DFT results

Compound; Symmetry; System; Functional; Electronic DOS in a window of about ±0.4 eV centered on the Fermi energy [states/eV per atom]; Spin polarization around the Fermi energy [%]; Total spin moment ms of the cell [μB]; Largest atomic spin magnetic moment [μB]
CoPd12In3; P4/mmm; neutral Pd vacancy (site 3 of 5), 32-atom cell; PBEsol; 0.903; -21.04; 5.99; 2.063